DFT-LDA gives CoIr8(100) surface in I4/mmm, tetragonal (8.0 Å thick film) a magnetic moment per atom of 0.11 μ_B/atom.
SCAN+rVV10 gives AlAg in P63/m, hexagonal (remark: doubtful) a N(E) within ~0.4 eV of E_F of 0.190 states/eV per atom.
DFT (PBEsol) predicts that GaCu2Mn in Fm-3m, cubic has a bulk modulus K of 142 GPa.
r2SCAN+rVV10 predicts that substitutional silver on the palladium site (AgPd) in δ-Al3Pd2 (on 1 of 18 sublattice sites) has a N(E) within ~0.4 eV of E_F of 0.218 states/eV per atom.